Formula; Space group; Case; Method; Remark; Concentration of defects at which the phonon thermal conductivity at room temperature falls by 10% [per cm³]; Concentration of defects at which the phonon thermal conductivity at room temperature falls by 50% [per cm³]
3C-carborundum; F-43m; Zr substitutional on C (ZrC), charge state 0, optimized geometry with off-center Zr, similar to an interstitial-vacancy complex; PBEsol (partly with r2SCAN force constants) + T-matrix and Boltzmann transport; "the same calculation in r2SCAN missed its lab check; may not be converged in the phonon mesh; from a small supercell, whose images affect the defect strongly"; 1.5e+18; 2.4e+19